Simulation summary

SiO₂ (amorphous, 4.1 surface OH per nm²), Si atom (in C2H8NSi; bonded to 2 H and N, and to O of the surface) of the adsorbed product of the step O-SiH2(NEt2)* → O-SiH2(NHEt)* + CH2=CH2 (earlier: SiH2(NEt2)2 binds at O-H and loses NEt2 as HNEt2), adsorption density 0.69 nm⁻² by r²SCAN ΔSCF on r²SCAN+rVV10 geometries (remark: not checked against measurements; one small patch, and a learned potential made the glass; the surface is metastable, as it has a lower form; the product may have lower forms) -> core-level Si 2p3/2 binding-energy shift (relative to Si bonded to 2 H and 2 N in gaseous SiH2(NEt2)2) 1.42 eV, initial-state part of the Si 2p3/2 shift (relative to Si bonded to 2 H and 2 N in gaseous SiH2(NEt2)2) 1.62 eV, final-state (screening) part of the Si 2p3/2 shift (relative to Si bonded to 2 H and 2 N in gaseous SiH2(NEt2)2) -0.20 eV
bare Ru(0001) surface, Si atom (in C3H9Si; bonded to 3 C, and to 3 Ru of the surface) of the adsorbed product of the step SiMe3(NMe2) → SiMe3* + NMe2*, adsorption density 0.99 nm⁻² by RPBE ΔSCF on r²SCAN+rVV10 geometries (remark: not checked against measurements; the product may have lower forms) -> core-level Si 2p3/2 binding-energy shift (relative to Si bonded to N and 3 C in gaseous SiMe3(NMe2), after adding the adsorbate-free surface's work function) -1.16 eV